We ran PBEsol on HfScZn2 (Fm-3m) and found that its frequency of the lowest Γ-point optical mode (negative values denote imaginary frequencies) is 143.3 cm⁻¹, its EPC constant λ is 0.306 and its mean free path of electrons at room temperature is 3.784 nm.
We ran MACE-MPA-0 (machine-learned potential) on As3B2Ga2Sb (R3m) (remark: without LO-TO splitting) and found that its ω_max(Γ) is 454 cm⁻¹.
We ran HISS on CuGeSbTe (R3m) and found that its computed band gap E_g is 0.00 eV.
When O6Os2Sr (P-31m) (+1.5% biaxial strain in the (0001) plane) is calculated with HSE06, the strain-induced change in total energy is 5.769 meV atom⁻¹ and the half-trace of the in-plane stress tensor (compression negative) is 4.458 GPa.
When Ti3Fe2Zn (P4/mmm) (at 7.5 GPa) is calculated with r²SCAN+rVV10, the atomic volume is 12.9 A^3/atom.
We ran PET-MAD-S 1.6+D3(BJ) (machine-learned potential) on At3BrHf4N4 (Fmm2) and found that its bulk modulus B is 43 GPa.
We ran r2SCAN on Nb2TaV2 (Cm) and found that its atomic volume is 16.2 A^3/atom.
When RhY2 (Fm-3m) is calculated with PBEsol+DMFT, the computed band gap E_g is 0.00 eV.